Computed values

- monoclinic KAuBr2Cl2 (#15): r2SCAN+rVV10 volume 28.4 Å³ per atom
- monoclinic C8H8Br2N4O2Re (#15): r2SCAN+rVV10 magnetisation 0.037 T